DFT results

SrPr<sub>3</sub>Ni<sub>4</sub> (space group P2<sub>1</sub>/m, No. 11), compare: mixture by PBEsol against the same mixture relaxed again -> PBEsol energy relative to the mixture of competing phases 49 meV per atom
KRhP (space group P4/nmm, No. 129), compare: mixture by PBEsol against the same mixture -> PBEsol energy relative to the mixture of competing phases -18 meV per atom
Ba<sub>2</sub>Pd<sub>2</sub>In (space group C2/c, No. 15), compare: mixture by PBEsol against the same mixture -> PBEsol energy relative to the mixture of competing phases -22 meV per atom
Ba<sub>2</sub>Sc<sub>2</sub>O<sub>5</sub> (space group Ima2, No. 46), compare: mixture by PBEsol against the same mixture -> PBEsol energy relative to the mixture of competing phases 30 meV per atom
KVO2(OH)2 (space group P212121), compare: mixture by PBEsol against the same mixture -> PBEsol energy relative to the mixture of competing phases 26 meV per atom
half-Heusler FeTiTe, compare: mixture by PBEsol against the same mixture -> PBEsol energy relative to the mixture of competing phases -63 meV per atom
WAl<sub>12</sub> (space group Im-3, No. 204), compare: mixture by PBEsol against the same mixture -> PBEsol energy relative to the mixture of competing phases 3 meV per atom
V3AsN (space group Cmcm), compare: mixture by PBEsol against the same mixture -> PBEsol energy relative to the mixture of competing phases 18 meV per atom
LaCo<sub>2</sub>Ga<sub>8</sub> (space group Pbam, No. 55), compare: mixture by PBEsol against the same mixture -> PBEsol energy relative to the mixture of competing phases -19 meV per atom
CsBaInTe<sub>3</sub> (space group Cmcm, No. 63), compare: mixture by PBEsol against the same mixture -> PBEsol energy relative to the mixture of competing phases 35 meV per atom
Zr<sub>3</sub>Sn<sub>2</sub>C<sub>2</sub> (space group P-3m1, No. 164), compare: mixture by PBEsol against the same mixture -> PBEsol energy relative to the mixture of competing phases 26 meV per atom
WMo<sub>7</sub>N<sub>12</sub> (space group Cm, No. 8), compare: mixture by PBEsol against the same mixture -> PBEsol energy relative to the mixture of competing phases -5 meV per atom
spinel MgRh2O4 (space group Fd-3m), compare: mixture by PBEsol against the same mixture -> PBEsol energy relative to the mixture of competing phases 19 meV per atom
YZr3N5 (space group Cm), compare: mixture by PBEsol against the same mixture -> PBEsol energy relative to the mixture of competing phases 55 meV per atom